First-principles data

interstitial hydrogen near the interface between amorphous Y<sub>2</sub>O<sub>3</sub> and the underlying amorphous SiO<sub>2</sub>, z = 2.0 Å into a-SiO<sub>2</sub> (z = 0 at interface 1), nearest bonded atoms 1 O at q = +1 and 1 Si at q = -1 / HSE06 hybrid DFT (remark: one site in one model; shallow levels aren't counted; includes a wider rearrangement of the stack) / stable defect charge at E<sub>F</sub> − E<sub>V</sub> = 0, with E<sub>V</sub> that of a-Y<sub>2</sub>O<sub>3</sub>: 1 e / stable charge state at the CBM of amorphous Y<sub>2</sub>O<sub>3</sub>: -1 e
(NH<sub>2</sub> + H)/AlN(10-10) (one Al-NH<sub>2</sub> bond per top Al, one N-H bond per top N), C atom (bonded to 3 H and N; one of 8 alike) of intact adsorbed Hf(NMe2)4, adsorption density 1.08 nm⁻² / r2SCAN on r2SCAN+rVV10 geometries / Bader effective charge of carbon in the ground state: 0.40 e / Bader charge on C in the core-hole state, including the charge of the hole: -0.74 e / ΔN<sub>Bader</sub> of the adsorbate (core-hole state minus ground state, overestimates charge transfer): 0.09 / initial-state ΔBE(C 1s) range across like atoms (max − min): 0.69 eV
InN, tungsten-for-indium substitution (W<sub>In</sub>), +3 charge state, excluding phonon scattering by free carriers, isotropic average / HSE06 (partly with r2SCAN force constants) + T-matrix and Boltzmann transport (remark: the same calculation in r2SCAN missed its lab check on dopants that give free carriers; the defect's scattering is probably a little low; from a small supercell, whose images affect the defect strongly) / lattice thermal conductivity at 300 K for a defect concentration of 1 × 10¹⁷ cm⁻³: 132 W m⁻¹ K⁻¹ / lattice thermal conductivity κ<sub>L</sub> (300 K, 1e18 defects/cm³): 127 W m⁻¹ K⁻¹ / lattice thermal conductivity (LTC) with 1 × 10^19 defects/cm^3 at T = 300 K: 102 W m⁻¹ K⁻¹ / phononic thermal conductivity at 300 K with 1 × 10²⁰ defects per cubic centimeter: 54.1 W m⁻¹ K⁻¹ / lattice thermal conductivity (LTC) with 1 × 10^21 defects/cm^3 at T = 300 K: 20.2 W m⁻¹ K⁻¹
gaseous MoOF2, name: difluorooxomolybdenum / binary-encounter-Bethe (BEB) theory on G0W0 levels//ωB97X-D3(BJ) (remark: not checked against measurements) / σ<sub>max</sub> (total electron-impact ionization): 8.35 Å² / electron energy at the peak of the ionisation cross section: 102 eV